Calculations on Co4IrGa5 [P4/mmm, tetragonal] with r2SCAN (remark: metallic, and in good metals electrons carry most of the heat) yield a bulk-to-shear modulus ratio of 2.07, a longitudinal acoustic velocity of 5.51 km/s, a speed of sound (transverse waves) of 2.99 km/s, a Debye-averaged speed of sound of 3.33 km/s, a ΘD of 432 K and a minimum lattice thermal conductivity κ_min of 1.2 W/(m K).
With r2SCAN+rVV10, we obtain for C5H9N2NaO6 [P-1, triclinic] a bulk-to-shear modulus ratio of 3.61, a longitudinal acoustic velocity of 4.23 km/s, a speed of sound (transverse waves) of 1.90 km/s, a Debye-averaged speed of sound of 2.15 km/s, a ΘD of 303 K and a minimum lattice thermal conductivity κ_min of 1.0 W/(m K).
With r2SCAN, we obtain for Y4CoZn3 [P4/mmm, tetragonal] (remark: metallic, and in good metals electrons carry most of the heat) a bulk-to-shear modulus ratio of 1.76, a longitudinal acoustic velocity of 4.51 km/s, a speed of sound (transverse waves) of 2.57 km/s, a Debye-averaged speed of sound of 2.85 km/s, a ΘD of 304 K and a minimum lattice thermal conductivity κ_min of 0.69 W/(m K).
Calculations on Ti2Rh4Zn3 [P-3m1, trigonal] with r2SCAN (remark: metallic, and in good metals electrons carry most of the heat) yield a bulk-to-shear modulus ratio of 3.28, a longitudinal acoustic velocity of 5.34 km/s, a speed of sound (transverse waves) of 2.49 km/s, a Debye-averaged speed of sound of 2.80 km/s, a ΘD of 347 K and a minimum lattice thermal conductivity κ_min of 0.99 W/(m K).
Calculations on Ag2CdGeTe4 [I-4, tetragonal] with r2SCAN+rVV10 yield a bulk-to-shear modulus ratio of 3.38, a longitudinal acoustic velocity of 3.28 km/s, a speed of sound (transverse waves) of 1.51 km/s, a Debye-averaged speed of sound of 1.70 km/s, a ΘD of 160 K and a minimum lattice thermal conductivity κ_min of 0.35 W/(m K).
With r2SCAN, we obtain for Sc4SiCBi [Cmcm] (remark: metallic, and in good metals electrons carry most of the heat) a bulk-to-shear modulus ratio of 1.66, a longitudinal acoustic velocity of 5.59 km/s, a speed of sound (transverse waves) of 3.23 km/s, a Debye-averaged speed of sound of 3.59 km/s, a ΘD of 392 K and a minimum lattice thermal conductivity κ_min of 0.90 W/(m K).
Calculations on CaYAgTe3 [P21/m, monoclinic] with r2SCAN+rVV10 yield a bulk-to-shear modulus ratio of 2.19, a longitudinal acoustic velocity of 3.39 km/s, a speed of sound (transverse waves) of 1.81 km/s, a Debye-averaged speed of sound of 2.02 km/s, a ΘD of 194 K and a minimum lattice thermal conductivity κ_min of 0.41 W/(m K).
Calculations on Dy2PtAl6Si4 [R-3m, rhombohedral] with r2SCAN (remark: metallic, and in good metals electrons carry most of the heat) yield a bulk-to-shear modulus ratio of 1.70, a longitudinal acoustic velocity of 5.64 km/s, a speed of sound (transverse waves) of 3.24 km/s, a Debye-averaged speed of sound of 3.60 km/s, a ΘD of 399 K and a minimum lattice thermal conductivity κ_min of 0.93 W/(m K).